Simulation summary

| compound | symmetry | functional | result |
|---|---|---|---|
| ordered Sn0.5Si0.5O2 | I41md | MACE-MPA-0 (machine-learned potential) | highest zone-centre vibration of the computed cell 840.6 cm⁻¹ |
| ordered Al0.25In0.25Ga0.5P | I-42m | GGA-PBEsol | highest zone-centre vibration of the computed cell 444.9 cm⁻¹; energy of mixing from InGaP2 and AlGaP2 in the P-4m2 structure -1.852 meV/atom |
| fluorite cadmium difluoride | - | GGA-PBE | highest zone-centre vibration of the computed cell 378.3 cm⁻¹ |
| ordered Ga0.5Al0.5P0.5Sb0.5 | P3m1 | PET-MAD-S 1.6+D3(BJ) (machine-learned potential) | highest zone-centre vibration of the computed cell 379.9 cm⁻¹ |
| LuAlO3 | R3c | GGA-PBEsol | highest zone-centre vibration of the computed cell 743.5 cm⁻¹ |
| A15 Nb3Pb | Pm-3n | r²SCAN | highest zone-centre vibration of the computed cell 183.1 cm⁻¹ |
| Ge4InBiSb2Te10 | Pm | MACE-MPA-0 (machine-learned potential) | highest zone-centre vibration of the computed cell 154.1 cm⁻¹ |
| ordered Al0.25Ga0.75Sb | P-43m | GGA-PBE | highest zone-centre vibration of the computed cell 299.9 cm⁻¹; energy of mixing from GaSb and AlSb in the F-43m structure 2.952 meV/atom |